Simulation summary

Ac2CoAlO6 (space group Fm-3m) was studied in DFT (r2SCAN), where its average volume per atom equals 11.5 Å^3/atom.
LiCrS2 (space group I41/amd) was studied in r2SCAN+rVV10, where its density equals 3.32 g cm⁻³, its energy above the convex hull of competing phases equals 126 meV/atom and its cohesive energy (E<sub>coh</sub>) equals 4.06 eV per atom. As measured, LiCrS2 (ordered NiAs type, P-3m1) has a density of 3.26 g/cm³ (X-ray density, X-ray diffraction).
Within hybrid DFT (HSE06), BeF<sub>2</sub> (space group I-4) is found to have a theoretical energy gap of 10.39 eV.
Within hybrid DFT (HSE06), MnNaF<sub>4</sub> (space group C2/c) is found to have a maximum on-site magnetic moment of 3.23 μ_B, a magnetization of 0.00 T and an E(lowest non-FM order) − E(FM) of -1 meV per magnetic atom. Experimentally, MnNaF4 (P21/c) has an ordered moment of 3.52 μB (for Mn, neutron diffraction).